Within DLPNO-CCSD(T)/CBS//B3LYP-D4 plus ωB97M-V/SMD solvation with no outer waters, the aqueous equilibrium [Ti(OH)4(H2O)2] + C4H4O4 ⇌ [TiO(C4H2O4)(H2O)3] + 2 H2O (ligand, in any protonation state: maleate) (remark: not checked against measurements, and ωB97M-V/SMD's mean absolute error on binding constants is 8.1 log units) is found to have a log K_eq at 25 °C of 14.9.

Within ωB97M-V/SMD//B3LYP-D4 with 12 explicit outer waters plus a DLPNO-CCSD(T) correction found without them, the reaction of [HfCl₃(OH)(H₂O)₂] with H⁺ and Cl⁻ in water to give [HfCl₄(H₂O)₂] and H₂O (remark: not checked against measurements, and ωB97M-V/SMD's mean absolute error on binding constants is 1.8 log units) is found to have a log K_eq at 25 °C of -0.6.

ligand exchange between [BF₃(OH)]⁻ and HF yielding [BF₄]⁻ and H₂O in aqueous solution was studied in DLPNO-CCSD(T)/CBS//B3LYP-D4 plus ωB97M-V/SMD solvation with no outer waters (remark: not checked against measurements, and ωB97M-V/SMD's mean absolute error on binding constants is 8.1 log units), where its log K_eq at 25 °C equals 7.9.

Within ωB97M-V/SMD//B3LYP-D4 with 12 explicit outer waters plus a DLPNO-CCSD(T) correction found without them, the binding of neutral C₄H₄O₄ to [TaO(OH)₃(H₂O)₂] in water yielding [Ta(C₄H₂O₄)(OH)₃(H₂O)] and 2 H₂O (ligand, in any protonation state: maleate) (remark: not checked against measurements, and ωB97M-V/SMD's mean absolute error on binding constants is 1.8 log units) is found to have a log K_eq at 25 °C of -0.4.